Calculations on a Ti_Ga center in wurtz-stannite AgCd2GaS4 (substituted fraction x = 1/4) with MACE-MPA-0 (machine-learned potential) yield a substitutional energy of -1.07 eV.
Calculations on Al7P4SbAs2 (space group P1, triclinic) with DFT (PBEsol) yield an empirically estimated Vickers hardness of 6.166 GPa, a longitudinal wave velocity of the polycrystalline aggregate of 6.483 km s⁻¹, a vt (polycrystal) of 3.618 km s⁻¹ and a Debye temperature from elastic constants of 426.6 K.